Computed values

At the r2SCAN+U shifted to the HSE06 gap level, LaFe12O19 [P63/mmc] shows an ordinary index no at 589 nm (E ⊥ c) of 2.58 and a refractive index for 589 nm light polarised parallel to the c-axis of 2.40.

At the r2SCAN shifted to the HSE06 gap level, BiGaTeO6 [P312] shows an ordinary index no at 589 nm (E ⊥ c) of 2.16 and a refractive index for 589 nm light polarised parallel to the c-axis of 2.17.

According to r2SCAN+rVV10 shifted to the HSE06 gap, AgPdBr3 [P-1, No. 2] has a RI at 589 nm (vibration direction 40° from a) of 2.10, a RI at 589 nm (vibration direction 37° from b) of 2.70 and a refractive index at 33° from [001] at a wavelength of 589 nm of 2.87.

At the r2SCAN+U shifted to the HSE06 gap level, Y2Cr2O7 [C2/m, No. 12] shows a refractive index at 31° from [001] at a wavelength of 589 nm of 2.01, a RI at 589 nm (vibration direction 27° from b) of 2.02 and a RI at 589 nm (vibration direction 4° from a) of 2.11.